Simulation summary

[r2SCAN] IrRhCa2Ge2 in Ibam: wavelength (dip in reflectance) = 420 nm, reflectance (dip in reflectance) = 34 %
[r²SCAN+rVV10] SbAs3 in R-3m: wavelength (dip in reflectance) = 520 nm, reflectance (dip in reflectance) = 51 %
[r2SCAN] Y4AsSe3 in Cmmm: wavelength (dip in reflectance) = 530 nm, reflectance (dip in reflectance) = 7 %
[r2SCAN] AlMoHf in Pnma: wavelength (dip in reflectance) = 420 nm, reflectance (dip in reflectance) = 46 %
[r2SCAN] Mo2WSc in Imm2: wavelength (dip in reflectance) = 400 nm, reflectance (dip in reflectance) = 53 %
[r2SCAN] NiNb4As in P4/mcc: wavelength (dip in reflectance) = 420 nm, reflectance (dip in reflectance) = 52 %
[r2SCAN] La4YC10 in Fmmm: wavelength (dip in reflectance) = 430 nm, reflectance (dip in reflectance) = 7 %
[r2SCAN] Al5Ca4 in P6_3/mmc: wavelength (dip in reflectance) = 410 nm, reflectance (dip in reflectance) = 50 %